Computed values

F_O defect in amorphous InGaZnO₄, at an O site originally bonded to Zn at 1.91 Å, In at 2.16 Å, In at 2.16 Å, In at 2.29 Å by HSE06 (remark: a learned potential made the glass; not checked against measurements; one site in one model) => ΔE for filling V_O with ½F₂ (q = 0 → +1, E_F = E_CBM, negative if favorable) -4.38 eV, ΔE for filling V_O with ½F₂ (q = +2 → +1, E_F = E_CBM, negative if favorable) -5.31 eV
F on O's site in amorphous In-Ga-Zn oxide (In:Ga:Zn = 5:1:6), at an O site originally bonded to Zn at 1.97 Å, In at 2.05 Å, In at 2.12 Å, Zn at 2.33 Å by DD-PBE0 (remark: a learned potential made the glass; not checked against measurements; one site in one model) => ΔE for filling V_O with ½F₂ (q = 0 → +1, E_F = E_CBM, negative if favorable) -3.85 eV, ΔE for filling V_O with ½F₂ (q = +2 → +1, E_F = E_CBM, negative if favorable) -4.26 eV
substitutional N on the O site in amorphous In-Zn-O (In:Zn = 2:1), mean over sites by HISS (remark: a learned potential made the glass; not checked against measurements, and a related check on crystals missed; the sites that gave a value needn't be typical) => ΔE for filling V_O with ½N₂ (q = 0 → -1, E_F = E_CBM, negative if favorable) 0.70 eV